DFT results

Al2AsB3N4 (Imm2) / GGA-PBEsol / isotropic shear modulus μ (Hill approximation) 159.5 GPa / Young's modulus E in the Hill approximation 386.9 GPa / isotropic Poisson ratio (VRH) 0.213 / estimated Vickers hardness (empirical correlation) 24.08 GPa / longitudinal wave velocity of the polycrystalline aggregate 10.47 km s⁻¹ / polycrystalline transverse sound velocity 6.326 km s⁻¹
Ga2In5Sb7 (I-4m2) / DFT-LDA (remark: doubtful: it includes the strain energy of another functional's geometry) / formation energy from the elements -0.08 eV atom⁻¹